Computed values

crystal  case  method  remark  O-O bond length [Å]  highest harmonic wavenumber of the defect's atoms, with the host held [cm-1]  mean Bader charge of that O [e]
O interstitial in amorphous InGaZnO4 (cooling rate 270 K/ps)  charge 0, as a peroxide ion, with O bonded to Ga at 1.98 Å, Ga at 2.12 Å, and O bonded to In at 2.09 Å, In at 2.22 Å  r²SCAN  a learned potential made the glass  1.482  888  -0.71